Computed values

BN (F-43m), Si on B's site next to a vacancy of B, charge -1, spin 1/2, about Cs symmetry, nucleus: B with 4 N at 1.52 to 1.58 Å, 1.52 Å from the atom with the most spin, mean of 2 alike
functional: HSE06 hybrid DFT
remark: in a test radical the isotropic part was over 25% off the all-electron value
isotropic ¹¹B hyperfine coupling a: -20.6 MHz
axial ¹¹B hyperfine coupling b (A∥ = a + 2b): 3.09 MHz